First-principles data

CO2-III in Cmce / RPA@r²SCAN / energy relative to the P42/mnm phase 11.12 meV/atom
Ca2Al2SiGeO8F2 in C2 / MS1 / formation enthalpy -3.05 eV per atom
CuCl2, sheet, +2.4% uniaxial strain in its plane, at right angles to a shortest lattice vector / PBEsol / E_vac − E_VBM 6.41 eV
Pb4HgTe5 in I4/mmm, -1% biaxial strain in the (001) plane / PBEsol (remark: doubtful: the average over energy may be far from the value at the Fermi level itself, and can even change the other way) / D(E) averaged from about 0.2 eV below to about 0.2 eV above EF 0.263 states/eV per atom
CrMo4Si3 in I4/mcm, No. 140, -0.5% biaxial strain in the (100) plane / r2SCAN / lattice constant c 4.749 angstrom / ρ 7.938 g/cm3 / average nearest-neighbour interatomic distance 2.480 angstrom / shortest bond length from Cr to its first coordination sphere 2.374 angstrom / longest Cr bond length in the first coordination shell 2.461 angstrom / strain perpendicular to the (100) plane 0.393 %
AlAsIn4P4 in R3m, No. 160, +1% biaxial strain in the (11-20) plane / PBEsol / CBM effective mass 0.05 m_e
Co2NiPt2 in Imm2, No. 44 / PET-OMat-S (machine-learned potential) / bulk modulus B0 202 GPa
GdHO in R-3m, No. 166 / GAM / directional harmonic mean hole mass ⟨1/mh*⟩⁻¹ 0.928 m_e / modulus of rigidity (Hill average) 51.56 GPa / E_VRH 130.5 GPa / second-order elastic constant C11 176.9 GPa / second-order elastic constant C12 71.06 GPa / second-order elastic constant C13 51.92 GPa
rocksalt beryllium oxide / PET-OMAD-S (machine-learned potential) / bulk modulus B0 204 GPa; vs lab value: BeO (P63mc): bulk modulus 224 GPa (room temperature or extrapolated to static limit)
NbSn2S6 in C2/m, on the lattice of VSn2S6 / rVV10 / bulk modulus B0 48 GPa
Ti4Co3IrP4 in P-43m / r2SCAN / median optical excitation energy 3.658 eV
UCu2Si2 in I4/mmm / optB88-vdW / reflectance R at λ = 589 nm 49.14 % / 589 nm refractive index 3.789 / extinction coefficient κ (λ = 589 nm) 2.621 / 193 nm refractive index 1.891 / extinction coefficient κ (λ = 193 nm) 2.572
ZrTi2Pt in Ama2, on the lattice of Ti2VPt / r2SCAN / average nearest-neighbour interatomic distance 2.517 angstrom / Zr-site bond length averaged over the 14 nearest neighbours 2.878 angstrom
GaIn2Zr3 in P4/mmm, No. 123, -2.25% uniaxial strain along [100] / PBEsol / volume per atom 20.0 Å^3/atom
VOCl (vanadium(III) oxychloride), 2D slab / PBEsol / D(E) averaged from about 0.2 eV below to about 0.2 eV above EF 0.808 states/eV per atom / spin polarization ratio near the Fermi energy 99.98 % / largest on-site spin moment 1.797 μB
Co2Gd3Zn in P4/mmm, No. 123 / PBEsol (remark: doubtful) / net magnetization 3.42 μB per atom